Mn5Ga2Cl12 (Pm)
functional: r²SCAN+U+rVV10
mass per unit volume: 2.96 g/cm³

NiAsTe (P2_13)
functional: r²SCAN+rVV10
mass per unit volume: 7.80 g/cm³
energy relative to competing phases: 54 meV/atom
energy of cohesion: 3.71 eV atom⁻¹
density of states at the Fermi level: 0.47 per eV per atom

OsCl4 (Cmmm)
functional: r²SCAN+rVV10
mass per unit volume: 4.74 g/cm³
energy relative to competing phases: -30 meV/atom
energy of cohesion: 3.45 eV atom⁻¹
observed: OsCl4 (cubic, P4332): density 4.38 g/cm³

RbBi2BrF6 (C2/m)
functional: r²SCAN+rVV10
mass per unit volume: 6.51 g/cm³
energy relative to competing phases: 24 meV/atom
energy of cohesion: 3.79 eV atom⁻¹

ordered Sn0.2Ge0.8Te (R3m)
functional: DFT (PBEsol)
mass per unit volume: 6.43 g/cm³

Ti7In (P-6m2)
functional: r2SCAN meta-GGA
mass per unit volume: 5.27 g/cm³
energy of cohesion: 4.45 eV atom⁻¹
density of states at the Fermi level: 0.802 per eV per atom

alpha-GaPO4 (P3_121)
functional: r2SCAN meta-GGA
mass per unit volume: 3.55 g/cm³
energy relative to competing phases: -60 meV/atom
energy of cohesion: 5.24 eV atom⁻¹
observed: density 3.567 g/cm³ (trigonal)

ordered Rb0.25K0.75Br (Pm-3m)
functional: r2SCAN meta-GGA
mass per unit volume: 2.88 g/cm³
energy relative to competing phases: 7 meV/atom
energy of cohesion: 3.06 eV atom⁻¹

ScRh2Sn2 (Pmmn)
functional: r2SCAN meta-GGA
mass per unit volume: 8.48 g/cm³
energy of cohesion: 5.06 eV atom⁻¹
density of states at the Fermi level: 0.297 per eV per atom

fcc Sr, ISPIN = 1
functional: HSE06 hybrid DFT
mass per unit volume: 2.54 g/cm³
observed: Sr (Fm-3m): density 2.54 g/cm³ (given as specific gravity)

La2AlCrO6 (Fm-3m)
functional: r2SCAN meta-GGA
mass per unit volume: 6.69 g/cm³
energy relative to competing phases: 21 meV/atom
energy of cohesion: 6.58 eV atom⁻¹

pyrite-type OsTe2
functional: DFT (PBE)
mass per unit volume: 10.92 g/cm³
energy relative to competing phases: 12 meV/atom
energy of cohesion: 4.46 eV atom⁻¹
density of states at the Fermi level: 0.05 per eV per atom